Calculated properties

[r2SCAN] L12 CuNi3, (111) surface, 8.1 Å slab (remark: doubtful: it includes the strain energy of another functional's geometry): surface energy γ = 2.01 J m⁻²
[LAK] Ta2NbCN2 in Amm2, zirconium at the tantalum position (Zr_Ta), 25% Zr doping: N(E) within ~0.4 eV of EF = 0.300 states/eV per atom
[r2SCAN] CaCdC2O6 in P21/c (remark: doubtful): hole effective mass (harmonic mean over directions) = 2.855 mₑ
[PBE+D3(BJ)] TaMo3S8 in Pmm2, neutral oxygen interstitial (O_i), 24 atoms/cell: displacement d_max of the most displaced host atom = 0.330 Å
[r2SCAN] ordered Cd0.5Hg0.25Zn0.25Te in P3m1, arsenic at the tellurium position (As_Te) (next to 3 Hg and 1 Zn), sublattice concentration 1/16: cell parameter a = 4.517 Å, cell length c = 14.98 Å, ⟨d⟩ from the doped site to its 4 NNs = 2.539 Å, atomic volume change ΔΩ/Ω0 = -1.662 %
[r²SCAN+rVV10] ordered Sb2Se1.5TeS0.5 in Pm: volume = 28.8 Å3/atom
[PBEsol] Si4CGe3 in Amm2, arsenic at the germanium position (As_Ge) (site 2 of 2), sublattice concentration 1/12: N(E) within ~0.4 eV of EF = 0.143 states/eV per atom
[r2SCAN] ZrN in P63/mmc, (11-20) surface, 11.1 Å film (remark: doubtful: it includes the strain energy of another functional's geometry): surface energy γ = 2.63 J m⁻²
[PBEsol] Al3FeCo2Ni2 in I4mm: volume = 11.4 Å3/atom
[PBEsol] CsCd4As3 in R-3m: N(E) within ~0.2 eV of EF = 0.045 states/eV per atom
[HSE06] MgAlInS4 in Imma: calculated Eg = 2.59 eV
[PBE+D3] alpha-MgH2 in P42/mnm, (100) surface, 13.5 Å film: calculated Eg = 3.39 eV
[PBE] Hf4ZnSi in I422: volume = 19.3 Å3/atom
[PBE] GeC3Si16 in P1: volume = 17.0 Å3/atom
[PBEsol] ReRu in R-3m, (11-20) surface, 8.1 Å slab: vacuum work function = 4.51 eV
[PBE] Al3AsSb2 in Cm, neutral vacant aluminum site (Va_Al) (next to 1 As and 3 Sb), 30 atoms/cell: net spin magnetization integrated over the cell = 0.969 μB, highest spin magnetic moment among all atomic sites = 0.131 μB
[r2SCAN] Ge7Sn in P3m1, As substituting for Ge (site 6 of 7), 1 in 28 (remark: doubtful: it includes the strain energy of another functional's geometry): substitution energy E_sub = 0.39 eV
[PBE] NbMoN2 in P3m1: E_f = -0.72 eV atom⁻¹
[RPBE] ordered Al0.25In0.75N in P63mc (remark: doubtful: it includes the strain energy of another functional's geometry): ΔH_mix relative to AlN (P63mc) and InN (P63mc) = 33.27 meV per atom
[revTPSS] hP12-WB2 in P63/mmc: N(E) within ~0.4 eV of EF = 0.271 states/eV per atom
[r2SCAN] CsRbO2 in Imm2, (100) surface, 8.4 Å film: valence band maximum below the vacuum level = 1.97 eV
[PBE] Mo2AsP in Pmc21: cell parameter a = 3.314 Å, unit-cell edge length b = 6.385 Å, cell length c = 5.874 Å, crystal density = 7.957 g/cm³, average nearest-neighbour interatomic distance = 2.492 Å, min. internuclear distance = 2.466 Å
[PBEsol] rhombohedral B4C in R-3m, neutral B vacancy (next to 5 B and 1 C), 30-atom cell: mean outward displacement of first-shell atoms from the defect site = 0.063 Å, displacement d_max of the most displaced host atom = 0.181 Å
[PBE] ordered Si0.5Ge0.5CO4 in P1: average electron effective mass = 1.58 mₑ
[r2SCAN] NiAuSn2 in P-3m1, (11-20) surface, 4.2 Å slab: N(E) within ~0.2 eV of EF = 0.409 states/eV per atom
[PBEsol] ZrTi3O8 in Pm, neutral Ti vacancy (site 2 of 3), 24-atom cell (remark: doubtful: differences from other cells or methods may come from unequal k-meshes, smearings or other settings): highest spin magnetic moment among all atomic sites = 0.578 μB
[r2SCAN] CdHgZnTe3 in Imm2, (010) surface, 4.5 Å slab: valence band maximum below the vacuum level = 5.40 eV
[LDA] In3PAs2 in C2, (100) surface, 12.6 Å slab: average nearest-neighbour interatomic distance = 2.543 Å, distance between the top and bottom atomic planes of the slab = 11.19 Å, min. internuclear distance = 2.493 Å
[WC] ZnCuRh4O8 in F-43m: N(E) within ~0.4 eV of EF = 0.389 states/eV per atom
[revTPSS] ordered In0.5Ga0.5As in P3m1, neutral gallium on the arsenic site (Ga_As) (next to 4 In), 32 atoms/cell: calculated energy gap between occupied and unoccupied states = 0.000 eV
[r2SCAN] ordered Mg0.5Zn0.5O in R3m, (11-20) surface, 6.5 Å slab: electron affinity = 3.25 eV
[HSE06@PBE] C in Fd-3m, (111) surface, 12.3 Å film, hydrogen-capped: electron affinity = 0.72 eV